First-principles data

Ba2YWO6 (barium yttrium tungsten oxide) (P42/m) was studied in HSE, where its ε∞ equals 4.92, its optical index n equals 2.22, its refractive index anisotropy (Δn) equals 0.125, its optical reflectivity at photon energies below Eg equals 0.143 and its electronic polarisability equals 20.2 Å³ per formula unit. Within HSE, BaZnAsO (P-3m1) is found to have an ε∞ of 6.80, an optical index n of 2.61, a refractive index anisotropy (Δn) of 0.436, an optical reflectivity at photon energies below Eg of 0.199 and an electronic polarisability of 13.7 Å³ per formula unit.